DFT results

DFT (r2SCAN) gives cleavage along a (111) plane doped with Sn at Cu sites in cubic copper (Cu) (No. 225) (9.04 Sn atoms/nm² (1 per 2 primitive surface cells), charge-neutral supercell, cleaved between atomic layers 2.06 Å apart) (remark: the guests by themselves already part the crystal) a rigid separation energy (at a rigid opening of 0.25 Å) of 0.102 J/m², a rigid separation energy (at a rigid opening of 0.45 Å) of 0.265 J/m², a rigid separation energy (at a rigid opening of 0.51 Å) of 0.318 J/m², a rigid separation energy (at a rigid opening of 0.65 Å) of 0.440 J/m², a rigid separation energy (at a rigid opening of 0.9 Å) of 0.640 J/m² and a rigid separation energy (at a rigid opening of 1.4 Å) of 0.929 J/m².